DFT results

Formula; Symmetry; System; Theory; Remark; Nuclear quadrupole coupling constant (NQCC) of gallium-69 [MHz]; net unpaired spin inside the atomic Voronoi polyhedron [electrons]
wurtzite GaN; P63mc; interstitial Ru, charge +1, spin 1/2, about Cs symmetry, nucleus: Ga with 4 N at 1.94 to 1.95 Å, 4.12 Å from the atom with the most spin, mean of 2 alike; DD-PBE0 on HSE06 geometries; this charge is never the stable one; 10.0; 0.002